vdW-DF-C09 gives TaMo2ReS8 (space group No. 25) (remark: doubtful: it includes the strain energy of another functional's geometry) a heat of formation of -1.04 eV per atom.

SCAN predicts that Y2Re4SnGeC2 (space group No. 38) (remark: doubtful: it includes the strain energy of another functional's geometry) has a heat of formation of -0.22 eV per atom.

r2SCAN meta-GGA predicts that Al2PAs (space group No. 8) has a heat of formation of -0.69 eV per atom.

GGA-PBEsol gives Hf2ZrGeO8 (space group No. 25) a heat of formation of -3.01 eV per atom.